Q: What does ωB97M-V//r²SCAN+rVV10 give for the reaction Y* + 3 F* + 2 SiH4(g) → Y vacancy + YH2F(g) + 2 SiH3F(g) at a top Y atom (originally bonded to 3 O and 3 F) on fluorinated bixbyite Y2O3(111), with 3.1 F per nm² (1.94 nm² cell) (remark: r2SCAN+rVV10 missed its lab check on which materials etch)?
A: The overall reaction energy per atom removed is 11.47 eV.

Q: What does r2SCAN meta-GGA give for a Ga atom (bonded to 4 O; 2.85 Å from the defect) at an O vacancy holding one H (charge -1; as H on metal; the missing O was bonded to 3 Ga; nearest metals Ga at 1.4 Å, Ga at 1.5 Å, Ga at 2.6 Å, Ga at 2.8 Å and Ga at 3.4 Å) in amorphous Ga2O3 (remark: not checked against measurements; a learned potential made the glass; the structure isn't a minimum in HSE06; metals trap two of the electrons; without the cell's charged background, about 0.2 eV higher per unit of positive charge; with the core hole its sign may differ)?
A: The initial-state Ga 1s binding-energy shift (relative to its element's mean in the defect-free film) is 0.30 eV and the initial-state Ga 1s binding-energy shift (relative to the same atom without the defect) is -0.04 eV.